crystal  space group  case  method  remark  result  observed
rock-salt YAs  Fm-3m  -  LDA  -  electronic density of states near the Fermi level (within about 0.2 eV) 0.115 states/eV per atom; Voigt–Reuss–Hill shear modulus 59.25 GPa; Hill-averaged Young's modulus 145.7 GPa; elastic stiffness coefficient c11 218.7 GPa; elastic stiffness coefficient c12 25.18 GPa; elastic stiffness coefficient c44 42.19 GPa  -
In₃Cu₅O₄  C2/m  -  PBE  -  a-axis lattice constant 10.59 Å; cell parameter along the b axis 6.028 Å; unit-cell edge length c 7.890 Å; D_calc 5.707 g cm⁻³; avg. NN distance rNN 2.011 Å; conventional unit-cell parameter β 122.9 °  -
PtNiCu₆  P4/mmm  +1.5% biaxial strain in the (001) plane  PBE  -  (001) out-of-plane strain -2.280 %  -
TiSnS₃Se  P3m1  +2.4% biaxial strain in the (0001) plane  LDA (VWN)  doubtful: the gap is so narrow that the bands may be crossed or inverted  calculated energy gap 0.03 eV  -
TiSiC₂  P3m1  at 9 GPa  r²SCANh  -  calculated lowest direct band-gap energy E_dir 2.237 eV  -
PtSe  Fm-3m  -  PBEsol  -  volume 17.7 Å³ per atom  -
Ge₃Si₅  Amm2  -  GFN1-xTB (tight binding)  without LO-TO splitting  top zone-centre optical mode 436 cm⁻¹  -
MnS₂  Pa3̄  -  PBEsol  -  a-axis lattice constant 5.437 Å; D_calc 4.920 g cm⁻³; avg. NN distance rNN 2.255 Å; minimum distance from Mn to its nearest neighbors 2.264 Å; longest Mn–X distance (X = first-shell neighbor) 2.264 Å  MnS2 (hauerite, Pa-3): density = 3.5 g/cm³
hcp Gd  P63/mmc  -  PBEsol+SOC  -  mean magnitude of the group velocity on the Fermi surface 1.475 10⁵ m/s; largest atomic spin magnetic moment 6.981 μ_B  ordered moment = 6.44 μB (single crystal, for Gd, local 4f moment by spin density integration, below saturation at unstated measurement temperature, excludes conduction electron polarization, polarized neutron diffraction)
CdZnTe₂  R3m  -  PBE  without LO-TO splitting  top zone-centre optical mode 166 cm⁻¹  -
Al₃PAs₂  I4̄m2  -  PBEsol  without LO-TO splitting  top zone-centre optical mode 423 cm⁻¹  -
ScCoSi  Pnma  -2.25% uniaxial strain along [100]  r2SCAN  doubtful: the average over energy may be far from the value at the Fermi level itself, and can even change the other way  electronic density of states near the Fermi level (within about 0.4 eV) 0.446 states/eV per atom  -
CdPbSe₂  P3m1  on the lattice of CdHgSe2  PBEsol  -  electronic density of states near the Fermi level (within about 0.2 eV) 0.027 states/eV per atom  -
TiV₃O₈  Cm  -3.6% biaxial strain in the (001) plane, other dimensions held  PET-OMat-S (machine-learned potential)  -  strain energy Es 42.51 meV per atom; mean in-plane stress (negative in compression) -17.20 GPa  -
SrMnCoAs₂  I4̄m2  +0.8% biaxial strain in the (001) plane  PBEsol  -  (001) out-of-plane strain -3.111 %  -
Al₂TeSe  R3m  -  LDA  doubtful  electron band mass 0.37 m_e  -